Calculated properties

- platinum(111)/titanium dioxide (110) (rutile structure) interface: r²SCAN+rVV10 (remark: this method failed a lab check: a work of adhesion's change between two substrates) work of separation W_sep 0.69 J/m^2, work of adhesion Wad (at most 2γ_metal) 0.69 J/m^2, wetting angle 132 °